First-principles data

the reaction Rh(Me-amd)(CO)2* → Rh(Me-amd)(CO)* + CO* on Rh(111) precovered with 10.2 O per nm², 1.57 nm² cell, Me-amd: N,N'-dimethylacetamidinate by optB88-vdW//rev-vdW-DF2 (remark: the same calculation in rev-vdW-DF2 missed its lab check on clean surfaces' barriers) → energy barrier for the surface reaction from the adsorbed initial state 0.31 eV, E_a,app (from the gas-phase reactant) -1.64 eV, transition-state destabilization relative to the clean surface, both energies referenced to the gas (positive = less stable) 1.66 eV
formation of 2 O* from surface-bound O2 on the (111) facet of Ir with an adlayer of 3.1 acetylacetonate ligands per nm², 1.61 nm² cell, acac: acetylacetonate by RPBE//rev-vdW-DF2 (remark: the layer rearranges into a lower form than its reference; an adsorbed state may be short-lived; the layer has a lower arrangement that the search missed; counts from the reactant's rearranged layer; the search may have missed a lower arrangement of the layer) → energy barrier for the surface reaction from the adsorbed initial state 0.09 eV
CCHCC* dissociation to CCCC* + H* on the RuAl(110) surface exposing both Al and Ru by r²SCAN+rVV10//rev-vdW-DF2 (remark: the same calculation in rev-vdW-DF2 missed its lab check; the slab's lower magnetic state isn't used) → energy barrier for the surface reaction from the adsorbed initial state 1.08 eV
the reaction Mo(PhEt)2* → Mo(cyclo[C(CHCH3)CHCHCHCHCH])(PhEt)* + H* on Mo(110) precovered with 0.6 PhEt per nm², 1.75 nm² cell, PhEt: ethylbenzene by RPBE//rev-vdW-DF2 (remark: the reactant is unbound in this method, so this means little) → energy barrier for the surface reaction from the adsorbed initial state 0.48 eV